When SiGe7 (P-4m2, No. 115) (at 4 GPa) is calculated with Tersoff (force field) (remark: without LO-TO splitting), the highest optical phonon frequency at Γ is 458 cm⁻¹. When Cu2Bi2O2SSe (P4mm, No. 99) (+1.2% uniaxial strain along [001]) is calculated with MACE-MPA-0+D3(BJ) (machine-learned potential) (remark: without LO-TO splitting), the highest optical phonon frequency at Γ is 418 cm⁻¹.